{"compound": "amorphous Si3N4 with surface densities of 4.3 NH2 and 4.3 NH per nm²", "system": "reaction [C5H7O2]* + Ru(tmm)(CO)3 → [C5H7O2]Ru(tmm)(CO)2* + CO (Ru(tmm)(CO)3 = tricarbonyl(trimethylenemethane)ruthenium) at a full inhibitor layer of acetylacetone (enol) (bound by Hacac + NH2* → C5H7O2* + NH3; 3.4 per nm²), less one molecule per cell,, 1.16 nm² cell, gas at 10 Pa", "method": "transition-state theory on rev-vdW-DF2//r2SCAN+rVV10", "remark": "not checked against measurements; an unconfirmed saddle; its edge-sharing tetrahedra may be unusually reactive; one patch of a glass that a learned potential made; the slab has a lower form; with estimated vibrations", "Arrhenius activation energy of the reaction from the adsorbed state (250 °C) [eV]": 1.81, "log10 of the rate constant of the reaction from the adsorbed state in s⁻¹ (250 °C)": -4.0, "log10 of the reverse rate constant in s⁻¹ (250 °C)": 6.0, "log10 of the reaction probability per collision (250 °C)": -17.0}
{"compound": "amorphous SiO2 with 4.1 OH/nm²", "system": "reaction O-H* + Hf(NMe2)4 → O-Hf(NMe2)3* + HNMe2 (Hf(NMe2)4 = tetrakis(dimethylamido)hafnium) at a full inhibitor layer of acetic acid (bound by AcOH + OH* → C2H3O2* + H2O; 3.4 per nm²), less one molecule per cell,, 1.45 nm² cell, gas at 10 Pa", "method": "transition-state theory on r2SCAN+rVV10", "remark": "not checked against measurements; from a constrained structure, not a true saddle; one patch of a glass that a learned potential made; the slab has a lower form; with estimated vibrations", "Arrhenius activation energy of the reaction from the adsorbed state (250 °C) [eV]": 0.11, "log10 of the prefactor of the reaction from the adsorbed state in s⁻¹ (250 °C)": 13.1, "log10 of the rate constant of the reaction from the adsorbed state in s⁻¹ (250 °C)": 12.0, "log10 of the reverse rate constant in s⁻¹ (250 °C)": -1.4, "log10 of the reaction probability per collision (250 °C)": -1.6}
{"compound": "amorphous Al2O3 with 7.2 OH/nm²", "system": "reaction Mo(cht)(CO)3 → Mo(cht)(CO)2* + CO (Mo(cht)(CO)3 = tricarbonyl(cycloheptatriene)molybdenum), 1.11 nm² cell, gas at 10 Pa", "method": "transition-state theory on optB88-vdW//r2SCAN+rVV10", "remark": "r2SCAN+rVV10 missed its lab check on sticking probabilities; one patch of a glass that a learned potential made; the slab has a lower form", "Arrhenius activation energy of the reaction from the adsorbed state (250 °C) [eV]": 1.40, "log10 of the rate constant of the reaction from the adsorbed state in s⁻¹ (250 °C)": -0.7, "log10 of the reverse rate constant in s⁻¹ (250 °C)": 6.5, "log10 of the reaction probability per collision (250 °C)": -8.4}
{"compound": "bare amorphous HfO2", "system": "reaction [C2H6N]* + MoO2Cl2 → Cl* + [C2H6N]MoO2Cl at a full inhibitor layer of (dimethylamino)trimethylsilane (bound by SiMe3(NMe2) → SiC3H9* + C2H6N*; 0.8 per nm²), 1.19 nm² cell, gas at 10 Pa", "method": "transition-state theory on optB88-vdW//r2SCAN+rVV10", "remark": "not checked against measurements; from a constrained structure, not a true saddle; one patch of a glass that a learned potential made; with estimated vibrations", "Arrhenius activation energy of the reaction from the adsorbed state (400 °C) [eV]": 1.33, "log10 of the rate constant of the reaction from the adsorbed state in s⁻¹ (400 °C)": 3.3, "log10 of the reaction probability per collision (400 °C)": -3.7}
{"compound": "bare copper(111)", "system": "reaction HfCp(NMe2)3 → Hf(C5H5)(NMe2)2* + NMe2* (HfCp(NMe2)3 = (cyclopentadienyl)tris(dimethylamido)hafnium) at a full inhibitor layer of butanethiol (bound by BuSH → C4H9S* + ½ H2; 6.1 per nm²), 1.48 nm² cell, gas at 10 Pa", "method": "transition-state theory on optB88-vdW//r2SCAN+rVV10", "remark": "not checked against measurements; a surface atom is drawn up, over an unknown barrier; from a constrained structure, not a true saddle; includes a rearrangement of the surface; the inhibitors move aside, over an unknown barrier; with estimated vibrations", "Arrhenius activation energy of the reaction from the adsorbed state (250 °C) [eV]": 2.39, "log10 of the rate constant of the reaction from the adsorbed state in s⁻¹ (250 °C)": -13.2, "log10 of the reaction probability per collision (250 °C)": -26.5}
{"compound": "bare tungsten(110)", "system": "reaction Hf(NEtMe)4 → C12H31HfN4* + H* (by C-H scission; Hf(NEtMe)4 = tetrakis(ethylmethylamido)hafnium) at a full inhibitor layer of aniline (bound by aniline → C6H6N* + ½ H2; 2.0 per nm²), 1.48 nm² cell, gas at 10 Pa", "method": "transition-state theory on optB88-vdW//r2SCAN+rVV10", "remark": "not checked against measurements; an unconfirmed saddle; with estimated vibrations", "Arrhenius activation energy of the reaction from the adsorbed state (250 °C) [eV]": 0.37, "log10 of the rate constant of the reaction from the adsorbed state in s⁻¹ (250 °C)": 5.8, "log10 of the reverse rate constant in s⁻¹ (250 °C)": 7.1, "log10 of the reaction probability per collision (250 °C)": -3.2}
{"compound": "Cu2O(100) with 5.6 bridging OH per 100 Å² (model for the native oxide on copper)", "system": "reaction CoCp(CO)2 → Co(C5H5)(CO)* + CO (CoCp(CO)2 = dicarbonyl(cyclopentadienyl)cobalt), 1.43 nm² cell, gas at 10 Pa", "method": "transition-state theory on rev-vdW-DF2//r2SCAN+rVV10", "remark": "this method missed its lab check on sticking probabilities; a structure isn't fully relaxed", "Arrhenius activation energy of the reaction from the adsorbed state (250 °C) [eV]": 1.22, "log10 of the rate constant of the reaction from the adsorbed state in s⁻¹ (250 °C)": 0.2, "log10 of the reverse rate constant in s⁻¹ (250 °C)": 12.1, "log10 of the reaction probability per collision (250 °C)": -12.8}
{"compound": "bare Ru(0001)", "system": "reaction Ru(PhEt)(Et-chd) → Ru(PhEt)* + Et-chd* (Ru(PhEt)(Et-chd) = (1-ethyl-1,4-cyclohexadiene)(ethylbenzene)ruthenium) at a full inhibitor layer of trimethoxy(propyl)silane (bound by Si(nPr)(OMe)3 → SiC6H15O3* + ½ H2; 1.9 per nm²), 1.57 nm² cell, gas at 10 Pa", "method": "transition-state theory on optB88-vdW//r2SCAN+rVV10", "remark": "not checked against measurements; a higher saddle may lie on the way; from a constrained structure, not a true saddle; the inhibitors move aside, over an unknown barrier; with estimated vibrations", "Arrhenius activation energy of the reaction from the adsorbed state (250 °C) [eV]": 3.05, "log10 of the rate constant of the reaction from the adsorbed state in s⁻¹ (250 °C)": -14.3, "log10 of the forward rate per site in s⁻¹, ignoring the reverse reaction (250 °C)": -20.2}
{"compound": "bare (100) face of TiN", "system": "reaction MoO2Cl2 → MoO2Cl* + Cl*, 1.16 nm² cell, gas at 10 Pa", "method": "transition-state theory on rev-vdW-DF2//r2SCAN+rVV10", "remark": "this method missed its lab check on sticking probabilities", "Arrhenius activation energy of the reaction from the adsorbed state (250 °C) [eV]": 0.90, "log10 of the rate constant of the reaction from the adsorbed state in s⁻¹ (250 °C)": 4.0, "log10 of the reverse rate constant in s⁻¹ (250 °C)": 9.5, "log10 of the forward rate per site in s⁻¹, ignoring the reverse reaction (250 °C)": 3.8}